Simulation summary

According to r2SCAN+rVV10, the reaction [C4H9S]* + HfCl4 → Cl* + [C4H9S]HfCl3 at a full inhibitor layer of butanethiol (bound by BuSH → C4H9S* + ½ H2; 5.6 per nm²) on bare (100) face of TiN (1.78 nm² cell) (remark: not checked against measurements; in the adsorbed product the ligand only bridges to the surface; other bonds change too; the reference layer relaxed to a lower form) has a reaction energy to the adsorbed products, relative to the separated reactants of 0.18 eV. At the transition-state theory on rev-vdW-DF2//r2SCAN+rVV10 level, the reaction [S]* + Ta(NtBu)(NMe2)3 → NMe2* + [S]Ta(NtBu)(NMe2)2* (Ta(NtBu)(NMe2)3 = (tert-butylimido)tris(dimethylamido)tantalum) at a full inhibitor layer of butanethiol (bound by BuSH → C4H9* + S* + ½ H2; 2.7 per nm²) on bare W(110) (1.48 nm² cell, gas at 10 Pa) (remark: not checked against measurements; from a constrained structure, not a true saddle; the product can fall back, so it assumes a further step that takes 1 s; the separated products may be too high; with estimated vibrations) shows a common logarithm of the net per-site reaction rate in s⁻¹ at 150 °C, competition from other reactions ignored of -23.4, a common logarithm of the net per-site reaction rate in s⁻¹ at 250 °C, competition from other reactions ignored of -22.4 and a common logarithm of the net per-site reaction rate in s⁻¹ at 350 °C, competition from other reactions ignored of -21.9. According to PBEsol ΔSCF on r2SCAN+rVV10 geometries, a surface Ru atom (bonded to 9 Ru, and to Br of the adsorbate; 1.2 Å below the adsorbate-free surface's top heavy atom; one of 4 alike) beside reacted SiBr4 (split into Br2Si (on O and Ru) and 2 × Br (on Ru)) on Ru(0001)-(2×2) with 0.25 ML of O in hcp sites (coverage 0.99 per nm²) (remark: its lab check passed, but had no case like this; other products may be lower) has a Ru 3d5/2 binding energy (referenced to the Fermi level, calibrated to one measured line) of 279.66 eV and a XPS chemical shift of Ru 3d5/2 from the substrate component of -0.33 eV. According to HSE06, the hydrogen-nitrogen pair (H_i–N_i) in 4H-SiC (4H polytype, charge +1, spin 1/2, about Cs symmetry, nucleus: C with 1 H at 1.09 Å, 1 N at 1.35 Å and 2 Si at 1.87 Å, 1.35 Å from the atom with the most spin) has an A_iso(¹³C) of -10.7 MHz, an axial component b of the carbon-13 hyperfine tensor (A∥ = a + 2b) of 20.5 MHz, a spin-up minus spin-down electron count in the atom's Voronoi cell of 0.152 electrons, a spin-up minus spin-down s occupation in the atom's PAW sphere of 0.002 electrons and an integrated p spin density inside the atomic PAW sphere of 0.095 electrons. At the rev-vdW-DF2 level, few-layer MoS2 (N = 3) with an AbA-BcB-CaC stacking pattern (sites lettered from the bottom, anions in capitals, in an applied vertical field D/ε0, positive upward, atoms held fixed) (remark: not checked against measurements) shows an α_⊥/(ε_0A) (electronic polarizability normalized by area A, slope of potential step vs. field) of 15.69 angstrom. At the transition-state theory on rev-vdW-DF2//r2SCAN+rVV10 level, the reaction MoCl5 → MoCl4* + Cl* at a full inhibitor layer of (dimethylamino)trimethylsilane (bound by SiMe3(NMe2) + H* → SiC3H9* + C2H7N; 3.9 per nm²), less one molecule per cell, on a-Ta2O5 slab with 4.7 surface OH per nm² (1.27 nm² cell, gas at 10 Pa) (remark: not checked against measurements; a higher saddle may lie on the way; a product has no bond to the surface, and might desorb; an unconfirmed saddle; one patch of a glass that a learned potential made; the product can fall back, so it assumes a further step that takes 1 s; the slab has a lower form; with estimated vibrations) shows a common logarithm of the net per-site reaction rate in s⁻¹ at 250 °C, competition from other reactions ignored of -4.8, a common logarithm of the net per-site reaction rate in s⁻¹ at 400 °C, competition from other reactions ignored of -6.4 and a common logarithm of the net per-site reaction rate in s⁻¹ at 550 °C, competition from other reactions ignored of -7.6. At the PBEsol ΔSCF on r2SCAN+rVV10 geometries level, an O atom (in C2CoNO3; bonded to C, and to Ru of the surface) of reacted Co(CO)3(NO) (split into C2CoNO3 (on Al and Ru) and CO (on Ru)) on bare (110) face of RuAl (coverage 1.00 per nm²) (remark: its lab check passed, but had no case like this; other products may be lower) shows an O 1s binding energy (referenced to the Fermi level, calibrated to one measured line) of 531.05 eV. According to rev-vdW-DF2, N-site Ni substitutional in a freestanding hexagonal BN sheet (remark: a lower bound, as the guest's own compounds aren't counted; not checked against measurements) has a formation energy of the neutral defect, B-rich, relative to face-centred cubic Ni of 4.90 eV and a formation energy of the neutral defect, N-rich, relative to face-centred cubic Ni of 7.45 eV.